Simulation summary

According to r2SCAN+rVV10, TlEuPS4 in #62 has a nearest-neighbour bond length d(P–S) of 2.04 Å, a nearest-neighbour bond length d(Eu–S) of 2.94 Å and a nearest-neighbour bond length d(Tl–S) of 3.23 Å.
According to r2SCAN+rVV10, SrNiSb in #187 has a nearest-neighbour bond length d(Ni–Sb) of 2.49 Å and a nearest-neighbour bond length d(Sr–Ni) of 3.40 Å.
At the r²SCAN level, CaAgP in #216 shows a nearest-neighbour bond length d(Ag–P) of 2.79 Å and a nearest-neighbour bond length d(Ca–P) of 2.79 Å.
At the r²SCAN level, CuCdCr4Se8 in F-43m shows a nearest-neighbour bond length d(Cu–Se) of 2.44 Å, a nearest-neighbour bond length d(Cr–Se) of 2.53 Å and a nearest-neighbour bond length d(Cd–Se) of 2.56 Å.
According to r²SCAN, Ag2Au2Zn5 in C2/m has a shortest Zn–Zn bond length of 2.56 Å, a nearest-neighbour bond length d(Au–Zn) of 2.61 Å and a nearest-neighbour bond length d(Ag–Zn) of 2.71 Å.
At the r²SCAN level, MoRh in #123 shows a shortest Mo–Mo bond length of 2.73 Å and a shortest Rh–Rh bond length of 2.73 Å.
According to r²SCAN, Ba8Ir2Au in #12 has a nearest-neighbour bond length d(Ba–Ir) of 2.88 Å and a nearest-neighbour bond length d(Ba–Au) of 3.23 Å.
According to r²SCAN, Ca2Ni3IrAs4 in #115 has a nearest-neighbour bond length d(Ni–As) of 2.32 Å, a nearest-neighbour bond length d(Ir–As) of 2.48 Å and a nearest-neighbour bond length d(Ca–As) of 3.11 Å.
According to r²SCAN, Ru4Rh4Pt in #139 has a shortest Ru–Ru bond length of 2.56 Å, a shortest Rh–Rh bond length of 2.64 Å and a nearest-neighbour bond length d(Rh–Pt) of 2.72 Å.
At the r²SCAN level, Ba2ZnF8 in #12 shows a nearest-neighbour bond length d(Zn–F) of 1.85 Å, a shortest F–F bond length of 1.91 Å and a nearest-neighbour bond length d(Ba–F) of 2.67 Å.
At the r²SCAN level, Rh5Ga6 in Immm shows a nearest-neighbour bond length d(Rh–Ga) of 2.54 Å.
At the r2SCAN+rVV10 level, Cu2MnSnTeSe3 in #8 shows a nearest-neighbour bond length d(Cu–Se) of 2.40 Å, a nearest-neighbour bond length d(Mn–Se) of 2.53 Å, a nearest-neighbour bond length d(Cu–Te) of 2.55 Å and a nearest-neighbour bond length d(Sn–Se) of 2.58 Å.
According to r²SCAN, PdSnGe in #216 has a nearest-neighbour bond length d(Pd–Ge) of 2.71 Å and a nearest-neighbour bond length d(Pd–Sn) of 2.71 Å.
According to r²SCAN, Cu4GaGe in Cmcm has a nearest-neighbour bond length d(Cu–Ga) of 2.45 Å, a shortest Cu–Cu bond length of 2.50 Å and a nearest-neighbour bond length d(Cu–Ge) of 2.53 Å.
At the r2SCAN+rVV10 level, Ba2AuP in #225 shows a nearest-neighbour bond length d(Ba–Au) of 3.39 Å and a nearest-neighbour bond length d(Ba–P) of 3.39 Å.
According to r2SCAN+rVV10, Au2RuF8 in #2 has a nearest-neighbour bond length d(Ru–F) of 1.86 Å and a nearest-neighbour bond length d(Au–F) of 1.98 Å.
According to r2SCAN+rVV10, UHf3Se8 in #12 has a nearest-neighbour bond length d(Hf–Se) of 2.67 Å and a nearest-neighbour bond length d(U–Se) of 2.80 Å.
According to r2SCAN+rVV10, Rb2LiInBr6 in #225 has a nearest-neighbour bond length d(In–Br) of 2.67 Å, a nearest-neighbour bond length d(Li–Br) of 2.68 Å and a nearest-neighbour bond length d(Rb–Br) of 3.78 Å.
At the r2SCAN+rVV10 level, Mn2NbSe6 in #12 shows a nearest-neighbour bond length d(Mn–Se) of 2.47 Å and a nearest-neighbour bond length d(Nb–Se) of 2.58 Å.
According to r²SCAN, ZrNb3Ru4 in #47 has a nearest-neighbour bond length d(Nb–Ru) of 2.71 Å and a nearest-neighbour bond length d(Zr–Ru) of 2.76 Å.
According to r²SCAN, CaTiO3 in #14 has a nearest-neighbour bond length d(Ti–O) of 1.80 Å and a nearest-neighbour bond length d(Ca–O) of 2.28 Å.
At the r²SCAN level, Ca2VN3 in #64 shows a nearest-neighbour bond length d(V–N) of 1.75 Å and a nearest-neighbour bond length d(Ca–N) of 2.41 Å.
At the r²SCAN level, PtAu8Zn2 in #12 shows a nearest-neighbour bond length d(Au–Zn) of 2.74 Å and a nearest-neighbour bond length d(Pt–Au) of 2.80 Å.
At the r²SCAN level, ThZr2Sn in #63 shows a shortest Zr–Zr bond length of 3.12 Å, a nearest-neighbour bond length d(Zr–Sn) of 3.15 Å and a nearest-neighbour bond length d(Th–Sn) of 3.25 Å.
At the r²SCAN level, Sr4ZnGa3 in #25 shows a nearest-neighbour bond length d(Zn–Ga) of 2.51 Å, a shortest Ga–Ga bond length of 2.62 Å, a nearest-neighbour bond length d(Sr–Zn) of 3.26 Å and a nearest-neighbour bond length d(Sr–Ga) of 3.29 Å.
According to r2SCAN+rVV10, C18H32CdN6O6S2 in #2 has a nearest-neighbour bond length d(N–H) of 1.01 Å, a nearest-neighbour bond length d(H–C) of 1.08 Å, a shortest C–C bond length of 1.37 Å, a nearest-neighbour bond length d(O–S) of 1.46 Å and a nearest-neighbour bond length d(N–Cd) of 2.38 Å.
According to r2SCAN+rVV10, PtH2I6 in #15 has a nearest-neighbour bond length d(H–I) of 1.64 Å and a nearest-neighbour bond length d(Pt–I) of 2.67 Å.
According to r²SCAN, La4Ge2N in #11 has a nearest-neighbour bond length d(La–N) of 2.32 Å and a nearest-neighbour bond length d(La–Ge) of 3.06 Å.
At the r²SCAN level, BaSrPbO4 in #63 shows a nearest-neighbour bond length d(Pb–O) of 2.13 Å, a nearest-neighbour bond length d(Sr–O) of 2.43 Å and a nearest-neighbour bond length d(Ba–O) of 2.48 Å.
At the r2SCAN+U+rVV10 level, KCoBr4 in Fddd shows a nearest-neighbour bond length d(Co–Br) of 2.32 Å and a nearest-neighbour bond length d(K–Br) of 3.33 Å.
At the r²SCAN level, Ti3Ni2IrAl3 in #189 shows a nearest-neighbour bond length d(Ni–Al) of 2.53 Å, a nearest-neighbour bond length d(Ir–Al) of 2.55 Å and a nearest-neighbour bond length d(Ti–Ni) of 2.66 Å.
According to r2SCAN+rVV10, Na4SrSi2Te6 in #5 has a shortest Si–Si bond length of 2.36 Å, a nearest-neighbour bond length d(Si–Te) of 2.51 Å, a nearest-neighbour bond length d(Na–Te) of 3.16 Å and a nearest-neighbour bond length d(Sr–Te) of 3.31 Å.